{"formula": "bare Si(100), with buckled dimers (p(2×2))", "case": "reaction AlMe2Cl → AlMeCl* + Me* (dissociative adsorption), 1.18 nm² cell", "xc": "r2SCAN+rVV10", "length of the new aluminum–silicon bond in the reaction product [Å]": 2.42, "length of the new carbon–silicon bond in the reaction product [Å]": 1.89}